Calculated properties

When V_Li migration in KLiTe (space group P4/nmm) (ion charge: 1, path: the easiest) is calculated with r2SCAN+rVV10 on a learned potential's paths, the diffusion barrier is 0.62 eV.
We ran r2SCAN with HSE06 band edges on the C interstitial (C_i) in zincite (zinc oxide) (remark: further charges may be stable) and found that its E_ZPL (hole capture, initial charge +1) is 1.45 eV and its relaxation energy E_rel (hole capture, initial charge +1) is 0.81 eV.
When a pair made of Hf-site Al and Hf-site Mg (AlHf–MgHf) in HfZrO4 (HZO) (space group Pc) (long-range-ordered alloy) is calculated with HSE06 (remark: the host may rearrange around Al_Hf–Mg_Hf(0); the host may rearrange around Mg_Hf(0)), the binding energy of the complex for neutral pair from neutral constituents (positive means attraction) is 1.49 eV.
When O-site F (FO) in orthorhombic yttrium tungstate (space group Pbcn) (crystallographic site 8d, x/a = 0.24, y/b = 0.18, z/c = 0.48) is calculated with HSE06, the (+1/0) level relative to the valence band maximum is 4.23 eV, the (+1/0) level's depth below the conduction band minimum is 1.93 eV, the (0/−1) level relative to the valence band maximum is 5.40 eV and the (0/−1) level's depth below the conduction band minimum is 0.75 eV.
When the (001) facet of Ni3PtSi4 (space group P2_1/m) (outermost layer Si, subsurface Ni) is calculated with r2SCAN, the electron work function is 4.72 eV.
When the (101) facet of V5SiB2 T2 phase (outermost layer half a plane of V, subsurface V and B) is calculated with r2SCAN, the surface energy γ is 3.74 J/m^2.
We ran HSE06 on a pair made of O-site C and Si-site Mg (CO–MgSi) in α-quartz silica (remark: C_O–Mg_Si(-3) may not be converged) and found that its binding energy of the complex for C_O (q = -1) + Mg_Si (q = -2) ⇌ (C_O-Mg_Si) (q = -3) (positive means attraction) is -1.92 eV.
We ran r2SCAN with HSE06 band edges on Al on Ge's site in Mg2GeO4 (space group Imma) (remark: further charges may be stable) and found that its number of unpaired electrons per defect of charge 0 is 1 and its number of unpaired electrons per defect of charge -1 is 0.00.
We ran r2SCAN on the (10-1) facet of Rb3NaTiO4 (space group P2_1/c) (outermost layer Na, subsurface Rb) and found that its occupied surface-state energy relative to the VBM is 0.39 eV, its unoccupied surface-state position below the conduction band edge is 0.70 eV and its half the trace of the surface stress tensor (tensile positive) is 0.5 N/m.
We ran r2SCAN on the (001) facet of Ca2ScRh4As3 (space group P-4m2) (outermost layer As, subsurface 2 Rh) and found that its electron work function is 4.45 eV.
We ran r2SCAN on Ir and Sr on each other's sites in Sr4IrO6 (space group R-3c) (charge: 0) and found that its defect formation energy E_form of a closely spaced antisite pair is 2.81 eV.
We ran r2SCAN on the (110) facet of Y6Pt13Ga4 (space group Im-3m) (outermost layer 2 Y, subsurface 4 Pt) and found that its electron work function is 3.63 eV.
We ran HSE06 on the (111) facet of Nb(S2)(P2S6) (space group Cmce) (outermost layer S, subsurface 2 S, from the bulk band edges) and found that its CBM depth below vacuum is 3.84 eV.
When the (0001) surface of W3MoS8 (space group P-6m2) (ending in S over W, S, S and Mo, from the bulk band edges) is calculated with r2SCAN+rVV10, the CBM depth below vacuum is 4.37 eV.
We ran r2SCAN on the (100) surface of MgNb2S4 (space group Pnnm) (ending in 2 S over MgNb2) and found that its electron work function is 4.83 eV.
When a random alloy of GaTe0.114S0.886 (space group P63/mmc) is calculated with HSE06 (remark: The cell didn't keep the structure that is given, since the atoms of one kind of site moved 0.13 Å together, so its values are those of a distorted form), the calculated band gap including spin-orbit coupling is 2.24 eV and the calculated Eg (direct) is 2.52 eV.
When the (001) facet of RbNa7Co2O6 (space group C2/m) (outermost layer half a plane of Rb, subsurface NaO) is calculated with r2SCAN+U, the surface energy γ is 0.48 J/m^2.
We ran r2SCAN on a pair made of B-site Al and B-site Al (AlB–AlB) in h-boron nitride (remark: Al_B–Al_B(-1) has rearranged away from the named sites) and found that its binding energy of the complex for Al_B (q = -1) + Al_B (q = 0) ⇌ (Al_B-Al_B) (q = -1) (positive means attraction) is 1.21 eV.
When beta-indium monoselenide (space group P6_3/mmc) is calculated with r2SCAN+rVV10, the mean atomic volume is 29.6 Å³/atom.
We ran r2SCAN with HSE06 band edges on Ge-site Sr (SrGe) in zinc-blende GeSi (space group F-43m) (growth conditions giving the lowest defect formation energy) (remark: further charges may be stable) and found that its defect formation energy with EF halfway between the VBM and CBM is 4.59 eV.
We ran r2SCAN+U on a random substitutional alloy of YTi0.875V0.125O3 (space group Pnma) and found that its average Ti–O nearest-neighbor distance is 2.04 Å and its average V–O nearest-neighbor distance is 2.07 Å.
We ran r2SCAN on a neutral Sc vacancy in double perovskite Ba2ScTaO6 (space group Fm-3m) (Sc-rich) and found that its unrelaxed defect formation energy is 15.96 eV and its total magnetic moment change ΔM is 1 Bohr magnetons.
We ran r2SCAN on BaIr2P2 (space group I4/mmm) and found that its distance between the nearest iridium and phosphorus atoms is 2.36 Å and its distance between the nearest barium and phosphorus atoms is 3.39 Å.
We ran r2SCAN+rVV10 on the (10-2) surface of C6H16Ag2Cl4N2 (space group P21/c) (ending in 2 H (out of 3 H) over C, H (out of 3 H) and Cl) and found that its calculated forbidden gap width at the crystal surface is 3.22 eV.
We ran HSE06 on a pair made of P at a substitutional site and Sb at a substitutional site (PSi–SbSi) in diamond cubic silicon (space group Fd-3m) and found that its total magnetic moment in charge state +2 is 0 Bohr magnetons, its total magnetic moment in charge state +1 is 1 Bohr magnetons and its total magnetic moment in charge state 0 is 0 Bohr magnetons.
When Mo-site Nb (NbMo) in 2H-molybdenum disulfide is calculated with HSE06 (remark: shallow levels aren't counted), the only stable charge state is -1 e.
We ran r2SCAN with HSE06 band edges on a vacancy on the As sublattice (VAs) in luzonite Ga3AlAs4 (space group P-43m) and found that its (−1/−3) level relative to the valence band maximum is 1.37 eV and its (−1/−3) level's depth below the conduction band minimum is 0.29 eV.
When the (01-1) facet of CuPtF6 (space group P-1) (outermost layer half a plane of F, subsurface half a plane of F and 2 F, from the bulk band edges) is calculated with r2SCAN, the CBM depth below vacuum is 7.32 eV.
We ran r2SCAN on EuPd2P2 (space group I4/mmm) and found that its magnetization M is 0.00 μB/atom.
We ran r2SCAN+rVV10 on the (10-14) facet of Ba2NCl (space group R-3m) (outermost layer Ba, subsurface NCl) and found that its outward relaxation of surface Ba atoms relative to the slab center is -0.07 Å.
When a neutral vacancy on the F sublattice (VF) in Sr2BN2F (space group Pnma) (F-rich conditions) is calculated with r2SCAN, the unrelaxed defect formation energy is 6.82 eV and the total magnetic moment change ΔM is 1 Bohr magnetons.
When a vacancy on the Ga sublattice (VGa) in chalcopyrite Ga2AsP (growth conditions giving the lowest defect formation energy) is calculated with r2SCAN with HSE06 band edges (remark: further charges may be stable), the defect formation energy with EF halfway between the VBM and CBM is 2.43 eV.